formula; symmetry; theory; Js [T]; spin polarisation P(EF) [%]
MnCr2IrO8; Cmmm, orthorhombic; r2SCAN+U; 0.59; 88